Calculated properties

[r2SCAN] niobium diphosphide (C2/m), +1% biaxial strain in the (001) plane: a = 8.960 angstrom, b-axis length = 3.327 angstrom, lattice parameter c = 7.537 angstrom, ρ_calc = 5.259 g cm⁻³, mean NN distance = 2.471 angstrom, shortest P nearest-neighbour distance = 2.205 angstrom; vs experimental value: unstrained NbP2 (C2/m): density = 5.392 g/cm³ (X-ray)
[r2SCAN] V5Ge3 (P63/mcm), +2% uniaxial strain along [1-100] (remark: doubtful): mean density of states in a window of roughly ±0.4 eV centred on EF = 0.695 states/eV per atom, spin polarisation near the Fermi level = 15.43 %, maximum site-projected spin moment = 1.178 Bohr magnetons, strain energy Es = 3.868 meV atom⁻¹, longitudinal stress in uniaxial tension (+) or compression (−) = 4.637 GPa
[BEEF-vdW] MgHg3Se2Te2 (Cmm2): atomic volume = 33.9 Å³/atom
[PBEsol] Pd4PtSe (C2/m): E_f = -0.07 eV/atom